DFT-r2SCAN predicts that Sr2HfZn (Pmma) has a magnetic moment of 0.00 μ_B/atom.
DFT-r2SCAN predicts that GaHfN (R-3m) has a magnetic moment of 0.00 μ_B/atom.
DFT-r2SCAN predicts that Al4TaNb3O16 (P2) has a magnetic moment of 0.00 μ_B/atom.
r2SCAN+rVV10 gives Cu3CdSbS5 (P21) a magnetic moment of 0.00 μ_B/atom.
r2SCAN+rVV10 gives ErYO2(SeO4) (I41/a) (remark: 4f moments left out) a magnetic moment of 0.00 μ_B/atom.
r2SCAN+rVV10 predicts that ScGeF7 (Imma) has a magnetic moment of 0.00 μ_B/atom.
r2SCAN+rVV10 gives Hg2SnSiAs4 (I-4) a magnetic moment of 0.00 μ_B/atom.
DFT-r2SCAN predicts that CaHg2F6 (P-31m) has a magnetic moment of 0.00 μ_B/atom.
r2SCAN+rVV10 predicts that TaIr (P4/mmm) has a magnetic moment of 0.00 μ_B/atom.
DFT-r2SCAN predicts that MgFe3AlZrO9 (P3c1) has a magnetic moment of 0.00 μ_B/atom.
DFT-PBEsol gives HfAlC (P3) a magnetic moment of 0.00 μ_B/atom.
DFT-r2SCAN gives CoGa2 (P4/mmm) a magnetic moment of 0.00 μ_B/atom.